{"compound": "lateral Zn diffusion within the coincidence-lattice interface of Cu(111) on N-terminated TiN(111)", "system": "matched at 4:3 surface cells, rotated by 30°, TiN strained by -2.4% and -2.4%", "method": "r²SCAN", "remark": "this method missed its lab check; an idealized interface", "activation energy for diffusion along [1̄01] (including any defect formation energy) [eV]": 0.71, "activation energy for diffusion along [12̄1] (including any defect formation energy) [eV]": 0.71, "activation energy in the easiest direction minus the bulk value [eV]": -1.19, "activation enthalpy of s·δ·Dgb relative to volume diffusion, lowest-energy direction [eV]": -1.19}